* tetragonal NbFe₂Pd (space group P4/mmm, #123), neutral Fe_{Nb}, 32-atom supercell: DFT (PBEsol) electronic DOS in a window of about ±0.4 eV centered on the Fermi energy 0.900 states/eV per atom, electron spin polarization in an energy window around E_F -58.86 %, total spin magnetic moment of the cell 28.55 μB, maximum spin magnetic moment on a single atom 2.854 μB